Simulation summary

When Y$_{23}$Ir$_{20}$ in P$\bar{3}$m1, no. 164 is calculated with DFT (LDA), the mean surface energy of the equilibrium shape is 1.24 J/m², the share of the equilibrium shape on its main form of face is 48 %, the flatness of the equilibrium shape is 1.76, the elongation of the equilibrium shape is 1, the sphericity of the equilibrium shape is 0.84 and the formation energy of a 5 nm particle is -0.551 eV per atom.